Computed values

r2SCAN meta-GGA run on hydrogen interstitial defect in a-In-Sb-O, In/Sb = 5/1, charge -1, with H bonded to In at 1.76 Å, In at 2.01 Å, and 2.49 Å from the nearest O (remark: a learned potential made the glass; this method's wavenumbers just missed their lab check) finished: highest harmonic wavenumber of H = 1731 cm-1, Bader charge of H = -0.40 e
r2SCAN ΔSCF run on indium zinc oxide (amorphous, 2 In per 1 Zn), Zn atom (neighbours O at 1.94, 1.96, 2.06 and 2.10 Å; nearest metal Zn at 2.93 Å; 3.77 Å from the defect) at interstitial H (charge +1; as a hydroxyl; nearest metals Zn at 2.4 Å, In at 2.5 Å, Zn at 2.5 Å, In at 2.9 Å and Zn at 3.1 Å) (remark: not checked against measurements; a learned potential made the glass; without the cell's charged background, about 0.2 eV higher per unit of positive charge) finished: core-level Zn 2p binding-energy shift (relative to its element's mean in the defect-free film) = 0.27 eV
rev-vdW-DF2 run on AlH(acac) adsorbed on Al/Cu-terminated η2-CuAl(001) (axes b < c < a), acac: acetylacetonate finished: net Bader charge on the adsorbate = -1.07 e, work function change on adsorption (one adsorbate per 1.23 nm²) = -0.09 eV, highest harmonic wavenumber of the adsorbate = 3064 cm-1
binary-encounter-Bethe (BEB) theory on G0W0 levels//ωB97X-D3(BJ) run on gaseous Mg(EtCp)2, name: bis(ethylcyclopentadienyl)magnesium (remark: this method missed its lab check) finished: peak total electron-impact ionization cross section = 38.8 Å²
HSE06 on r2SCAN+rVV10 geometries run on polar orthorhombic (Pca21) ZrO2 with Mg on 6.25% of the cation sites and Nb on 12.5% of the cation sites, stress-free, one quasi-random Zr26Nb4Mg2O64 cell, uniform polarization reversal through the tetragonal structure (remark: not checked against measurements) finished: switching barrier = 27.0 meV per formula unit
ωB97X-D3(BJ) run on gaseous Cu(allyl)⁻, doublet, anion of: (allyl)copper finished: shortest Cu-C distance (center to ligand) = 2.010 Å, longest Cu-C distance (center to ligand) = 3.787 Å
HSE06 hybrid DFT run on α-As2Te3, substitutional Sr impurity at the As site (Sr(As)), on the 4i site with 6 Te neighbours at a mean 2.87 Å (remark: this charge state isn't settled) finished: distance from the Sr atom to its nearest neighbour, Te (charge +1) = 3.23 Å, displacement of the Sr atom from the lattice site (charge +1) = 0.76 Å, distance from the Sr atom to its nearest neighbour, Te (charge -1) = 3.16 Å, displacement of the Sr atom from the lattice site (charge -1) = 0.19 Å
r2SCAN+rVV10 run on (Sr, Zr) co-substituted perovskite CaTiO3 (2 Sr on Ca sites and 2 Zr on Ti sites per 8 formula units), one quasi-random cell, stress-free, space group Cc (remark: not checked against measurements) finished: mean bond length of Zr = 2.069 Å, shortest bond of Zr = 2.018 Å, effective coordination number of Zr = 6, largest displacement of Zr from its ideal site = 0.08 Å, largest displacement of O from its ideal site = 0.58 Å
rev-vdW-DF2//r2SCAN+rVV10 run on Si(100)-(2×1), with one NH2 and one H on each dimer, and every NH2 on the same side of the row, etch step (*Si)2(*SiH)Si(NH2) + HCl(g) → (*Si)2(*SiH)SiCl + NH3(g) (HCl replacing NH2), 1.18 nm² cell (remark: not checked against measurements) finished: reaction energy (from the separated reactants to the separated products) = -0.70 eV, reaction energy (from the separated reactants to the adsorbed products, before desorption) = -0.96 eV, desorption energy of the gaseous product = 0.26 eV
r2SCAN meta-GGA run on gallium zinc oxide (amorphous, 1 Ga per 5 Zn), Zn atom (bonded to 4 O; 3.74 Å from the defect) at an O vacancy (charge +2; the missing O was bonded to 2 Ga and 1 Zn; nearest metals Zn at 2.3 Å, Ga at 2.9 Å, Ga at 2.9 Å, Zn at 3.0 Å and Zn at 3.2 Å) (remark: not checked against measurements; a learned potential made the glass; includes a lasting rearrangement of the glass; without the cell's charged background, about 0.2 eV higher per unit of positive charge; with the core hole its sign may differ) finished: initial-state Zn 1s binding-energy shift (relative to its element's mean in the defect-free film) = 0.56 eV, initial-state Zn 1s binding-energy shift (relative to the same atom without the defect) = 0.32 eV
B3LYP-D4/C-PCM run on Si–O bond cleavage in SiF3-OHf(OH)3 (hafnium silicate cluster model) by H3PO4 in aqueous solution, 3 further explicit waters, etchant at 1 mol/L, associative path (remark: this method missed its lab check; the metal has fewer neighbors than in many solids, so may react far more easily than its film; the metal may hold too few waters; forms with a further bridge, which can be much lower, were left out) finished: Gibbs energy rise at 25 °C (between the two points that set ωB97M-V's barrier) = 48.8 kJ/mol
r2SCAN meta-GGA run on V2N (P-31m, no. 162), vacancy-mediated Cd diffusion, on V's site, paired with a vacancy of V finished: Bader charge of Cd (in the lowest state) = 0.34 e, magnetic moment of Cd (in the lowest state) = 0 μB, relaxation volume (in the lowest state) = 3.3 Å³, shortest Cd-N distance (in the lowest state) = 2.25 Å, shortest Cd-V distance (in the lowest state) = 2.61 Å
r2SCAN meta-GGA run on C vacancy near the 4H-SiC/nitrided SiO2 interface, polar faces, 0.8 Å into the 4H-SiC from interface 2, the C face, (000-1), of 4H-SiC against nitrided SiO2, at a site bonded to 1 O + 3 Si (remark: one site in one model; shallow levels aren't counted; the defect moves or rebonds away from this site) finished: stable charge with the Fermi level at the VBM of 4H-SiC = 2 e, stable charge with the Fermi level at the CBM of 4H-SiC = 0.00 e
PBEsol on r2SCAN+rVV10 geometries run on P dopant on the Hf site at the 180° (010) domain wall in orthorhombic Pca2_1 Hf0.5Zr0.5O2, with the tetragonal pattern reversed and the polar layers in register, which is locally Pbca, cations ordered in planes that alternate along c, charge +1, defect at (0, 0, 0) of the non-polar parent's cell, one defect per 53 Å² of wall, wall moving with oxygen crossing the cation plane (remark: not checked against measurements) finished: barrier for the same area of wall without the defect = 0.729 eV
PBEsol on HSE06 geometries run on α-Al2O3 (R-3c, no. 167), Ir interstitial defect (Ir(i)), charge +2, spin 1/2, about Ci symmetry, nucleus: Al with 6 O at 1.81 to 1.99 Å, 3.75 Å from the atom with the most spin, mean of 2 alike (remark: the isotropic part lacks core polarization) finished: isotropic ²⁷Al hyperfine coupling a = 13.4 MHz, axial ²⁷Al hyperfine coupling b (A∥ = a + 2b) = 1.45 MHz
HSE06 hybrid DFT run on substitutional S at the N dangling-bond site (two Si back-bonds) close to the interface of Si2N2O and Si(001), 0.4 Å into the amorphous Si2N2O from interface 1 (remark: one site in one model; shallow levels aren't counted) finished: stable charge across the gap of Si = 0.00 e
TASK run on In dangling bond (backed by two P and one O) with Si in place of the In near the interface of Al2O3 on In-terminated InP(001), 0.4 Å into the InP from interface 1, the upper cation-terminated (001) face of InP against Al2O3 (remark: one site in one model; the same calculation in HSE06 missed its lab check) finished: transition level above valence band of InP (+1/0) = 0.90 eV
PBEsol on HSE06 geometries run on baddeleyite (ZrO2), N-Hf pair (N(O)–Hf(Zr)), charge +2, spin 1/2, on the O site with 3 Zr at a mean 2.09 Å, about C1 symmetry, nucleus: Hf with 6 O at 2.06 to 2.25 Å and 1 N at 2.24 Å, part of the defect, 2.24 Å from the atom with the most spin finished: net spin on the atom (in its Voronoi cell) = -0.002 electrons
LAK + defect scattering theory run on NbSi2 (P6222), interstitial C next to a vacancy of Nb, in a hole beside the vacant site (remark: not checked against measurements) finished: residual resistivity in the dilute limit (averaged over directions) = 85.8 μΩ cm per at.%
HSE06 on r2SCAN geometries run on amorphous In-Ga-Zn oxide (In:Ga:Zn = 10:1:1), In atom (bonded to 5 O; 3.94 Å from the defect) at an O vacancy with one H 2.7 Å away (charge -1; as H on metal; the missing O was bonded to 3 In; the metals nearest to the vacant site are Ga at 1.6 Å, In at 2.1 Å, In at 2.1 Å, In at 2.2 Å and In at 3.9 Å) (remark: such values missed their lab check, which had only other elements; a learned potential made the glass; it may ionize in a larger cell; metals trap two of the electrons, and in HSE06 such forms are almost never as stable as charge +1) finished: quadrupole coupling C_Q of ¹¹⁵In = -166 MHz
harmonic transition-state theory on optB88-vdW//rev-vdW-DF2 run on reaction AlH(hfac)* → AlH* + hfac* on Al/Cu-terminated θ-CuAl2(101), hfac: hexafluoroacetylacetonate (remark: the same calculation in rev-vdW-DF2 missed its lab check on barriers; the surface itself rearranges; the saddle has no imaginary mode on a rigid slab) finished: log10 of the backward rate constant in s⁻¹ (300 °C, per site at unit coverages) = 8.9
r2SCAN meta-GGA run on WN (Pm-3m, no. 221), Y interstitial defect (Y(i)) finished: Bader charge of Y = 1.73 e, magnetic moment of Y = 0 μB, relaxation volume = 13.8 Å³, shortest Y-N distance = 2.20 Å
HISS run on vacant O site near the interface of SiO2 on the (110) surface of Si0.75Ge0.25 strained to Si, 3.4 Å into the amorphous SiO2 from interface 2, at a site bonded to 2 Si (remark: one site in one model; the carrier is trapped on other atoms nearby; its rebonding leaves an atom further out short of a bond; the same calculation in HSE06 missed its lab check) finished: effective correlation energy U (charge +1) = -1.04 eV
DD-PBE0 on HSE06 geometries run on C (Fd-3m), W on C's site, charge -1, spin 1/2, about D2d symmetry, nucleus: W with 12 C at 1.86 to 2.60 Å, part of the defect and with the most spin (remark: transition-metal guests' couplings missed their lab check; much of the isotropic part may be the PAW potential's error; the PAW potential made test molecules' isotropic parts too large; the orbital term is left out, and may be large; the isotropic part lacks core polarization) finished: isotropic ¹⁸³W hyperfine coupling a = -85.6 MHz
RPBE on rescaled r2SCAN geometries run on BeCu (Pm-3m, no. 221), cleavage on the (110) plane, cut between atomic planes 1.89 Å apart, with Cu and Be outermost on both sides (remark: not checked against measurements) finished: relaxed work of separation (both faces together, in the 1×1 cell) = 3.17 J/m², rigid work of separation (both faces together, unrelaxed) = 3.18 J/m², peak traction (in rigid separation, estimated at r2SCAN's peak opening) = 23.9 GPa
LAK on r2SCAN geometries run on gallium zinc oxide (amorphous, 1 Ga per 1 Zn), O atom (bonded to 2 Ga and 2 Zn; to 2 Ga and 1 Zn without the defect; 3.81 Å from the defect) at an O vacancy (charge +2; the missing O was bonded to 1 Ga and 3 Zn; nearest metals Ga at 2.2 Å, Zn at 2.7 Å, Zn at 2.8 Å, Zn at 2.8 Å and Zn at 3.1 Å) (remark: such values missed their lab check; a learned potential made the glass; includes a lasting rearrangement of the glass; the sign means little, as η is near 1) finished: quadrupole coupling C_Q of ¹⁷O = 4.84 MHz
LAK on r2SCAN geometries run on amorphous In-Ga oxide (In:Ga = 1:2), In atom (bonded to 6 O; to 5 O without the defect; 3.19 Å from the defect) at an O vacancy holding one H (charge +1; as H on metal; the missing O was bonded to 3 Ga; nearest metals Ga at 1.7 Å, Ga at 1.9 Å, Ga at 2.2 Å, In at 3.2 Å and Ga at 3.7 Å) (remark: such values missed their lab check, which had only other elements; a learned potential made the glass; includes a lasting rearrangement of the glass; the sign means little, as η is near 1) finished: quadrupole coupling C_Q of ¹¹⁵In = 291 MHz
harmonic transition-state theory on rev-vdW-DF2 run on loss of F from adsorbed Al(N(CH3)2)F to the Al-terminated (110) surface of D023 ZrAl3, leaving Al(N(CH3)2)* (remark: this method missed its lab check on barriers) finished: log10 of the forward rate constant in s⁻¹ (200 °C) = 5.1, log10 of the forward rate constant in s⁻¹ (300 °C) = 6.4, log10 of the forward rate constant in s⁻¹ (400 °C) = 7.4, log10 of the backward rate constant in s⁻¹ (300 °C, per site at unit coverages) = 10.9
r2SCAN meta-GGA run on hexagonal La2O3 (P-3m1, no. 164), O-Y pair (O(i)–Y(La)), in its lowest form at each charge (remark: not checked against measurements) finished: relaxation volume (charge -2, Fermi level at the valence band top) = 16.8 Å³, relaxation volume (charge -2, Fermi level at the conduction band bottom) = 16.2 Å³, slope of the formation energy with tensile biaxial strain in the (001) plane (charge -2, Fermi level at the valence band top) = -129 meV/%, slope of the formation energy with tensile strain under uniaxial stress along [100] (charge -2, Fermi level at the valence band top, minimum over orientations) = -31 meV/%, slope of the formation energy with tensile strain under uniaxial stress along [100] (charge -2, Fermi level at the valence band top, maximum over orientations) = -12 meV/%
r2SCAN+rVV10 run on a free-standing (001) film of 6 cation layers cut from monoclinic (P21/c) ZrO2, 2×1 cell, bare, doped with 1 La for Zr and 1 interstitial H per 54 Å² cell, dopants in the second cation layer (remark: not checked against measurements) finished: solution energy (taking up hexagonal La2O3 and H2O and giving off monoclinic ZrO2) = -0.760 eV per La, change on doping in the vacuum-level step (face near the dopants minus far face) = -0.31 eV
r2SCAN on r2SCAN+rVV10 geometries run on clean c-TaN(100) with a distorted structure, W atom (bonded to 6 C) of intact adsorbed W(CO)6, coverage 0.65 per nm² (remark: the thin slab distorts; the surface is metastable, as it has a lower form; a lower magnetic state wasn't used) finished: Bader charge of W (ground state) = 1.47 e, Bader charge of W (with the core hole, counting its charge) = 1.13 e, adsorbate's gain of Bader electrons with the core hole (which overstates the charge transfer) = 0.90
ωB97M-V/SMD//B3LYP-D4 run on aqueous cleavage of the Si-N bond of Si(OSi(OH)3)(OH)2-NHSiH3 (a cluster model of nitride with silica on it) by HO2⁻ (keeping its O-O bond), 3 further explicit waters, etchant at 1 mol/L, associative path (remark: this method missed its lab check; ωB97M-V's Si-N barriers are far below those from measured etch rates) finished: Gibbs energy barrier at 25 °C (largest rise from the reactants or any minimum reached first) = 41.3 kJ/mol, log10 of the Eyring rate per bond in s⁻¹ (25 °C, 1 mol/L of etchant) = 5.6, log10 of the second-order Eyring rate constant per bond in L mol⁻¹ s⁻¹ (25 °C, dilute limit) = 9.0